AgCu9(1 1 0) in P4/mmm, 5.5 Å thick layer by r²SCAN+D3(BJ)-ATM => E_vac − EF 4.62 eV
ZrAu2(1 1 0) in I4/mmm, 10.0 Å thick layer by LDA => E_vac − EF 4.49 eV
Fe2Co5Ni2Si(1 1 0) in P4/mmm, 3.5 Å thick layer by GGA-PBEsol => E_vac − EF 4.82 eV
La4AgZn2Al(10-10) in R-3m, 4.6 Å thick layer by mBEEF => E_vac − EF 2.80 eV
FeCo2Pt(1 0 0) in I-4m2, 3.6 Å thick layer by BEEF-vdW => E_vac − EF 4.86 eV
Ta2Mo2C3(0 1 0) in C2/m, 7.7 Å thick layer by r²SCAN+D3(BJ) => E_vac − EF 3.95 eV
IrPtSn4(1 0 1) in P4/mmm, 7.4 Å thick layer by GGA-PBEsol => E_vac − EF 4.18 eV
Nb4AlGeC2(11-20) in P-6m2, 4.7 Å thick layer by r²SCAN => E_vac − EF 3.88 eV
BaZn2Sb2(1 0 0) in P4/nmm, 12.6 Å thick layer by BEEF-vdW => E_vac − EF 3.85 eV
Cu5In(1 0 0) in Cmmm, 5.7 Å thick layer by HSE06 => E_vac − EF 4.26 eV
RhO2 in Pa-3, (110) surface, 6.8 Å film by HSE06 => E_vac − EF 6.07 eV
YTiIr2Al(1 0 0) in I-4m2, 8.0 Å thick layer by optB86b-vdW => E_vac − EF 3.99 eV
Sr3Pd2Ge4(0 0 1) in C2/m, 17.5 Å thick layer by HISS => E_vac − EF 3.42 eV
CaPdIn2, (001) film, about 8 Å thick, with Al for the outermost In by GGA-PBEsol => E_vac − EF 4.01 eV
Pd5Zn in P-62m, (10-10) surface, 16.3 Å film by LDA => E_vac − EF 4.94 eV
ZrAgAl(1 0 0) in Cmcm, 9.3 Å thick layer by GGA-PBEsol => E_vac − EF 3.66 eV
Ti3Ru(1 1 0) in Fm-3m, 6.6 Å thick layer by BEEF-vdW => E_vac − EF 4.37 eV
CaPdBi, (100) slab, ~11 Å thick, indexed on the ordered crystal's axes by HSE06 => E_vac − EF 3.90 eV
Pd3Ag4(1 0 0) in Immm, 7.0 Å thick layer by HSEsol => E_vac − EF 4.53 eV
BaCaAu2 in P4/mmm, (110) surface, 8.0 Å film by AM05 => E_vac − EF 1.92 eV
CaZn2AlSi, (100) film, about 12 Å thick ({100} on the underlying tetragonal axes), with Li for the outermost Ca by GGA-PBEsol => E_vac − EF 4.35 eV
MnPd4(1 1 0) in I4/m, 4.3 Å thick layer by r²SCAN+SOC (remark: not the ground state) => E_vac − EF 4.68 eV
Ti7Cr6(10-11) in R-3m, 4.1 Å thick layer by r²SCAN => E_vac − EF 3.49 eV
Co3Pt5(1 1 0) in P4/mmm, 7.6 Å thick layer by GGA-PBEsol => E_vac − EF 5.34 eV
TiV2, (110) slab, with a thickness of about 9 Å by HSE06 => E_vac − EF 4.77 eV
CaCuAs(11-20) in P-6m2, 6.1 Å thick layer by mBEEF => E_vac − EF 3.85 eV
GeBiTe3 in P2_1/m, isolated sheet, 1L by r²SCAN+rVV10 => E_vac − EF 5.08 eV
Y3Ni2CuAl3(10-10) in P-62m, 6.0 Å thick layer by HSE06 => E_vac − EF 2.77 eV
AuSn4, (010) slab, approximately 12 Å thick, with Ge on the outermost Sn sites by LDA => E_vac − EF 4.53 eV
Pd5Ag2 in C2/c, (001) surface, 7.1 Å film by r²SCAN+SOC => E_vac − EF 4.67 eV
VIrGa, (10-10) film, about 12 Å thick (on the ordered crystal's own axes) by GGA-PBEsol => E_vac − EF 4.70 eV
MgZr2Rh(1 1 0) in P4mm, 4.6 Å thick layer by v2-sregTM => E_vac − EF 3.70 eV